Computed values

Crystal  Symmetry  System  Method  Result
ordered Hf0.25Zr0.75O2  P1  -  PBE0@PBE  theoretical Eg 6.35 eV
ZrTiSn2S8  -  two-dimensional (2D) nanosheet  HSEsol  theoretical minimum direct energy gap 1.783 eV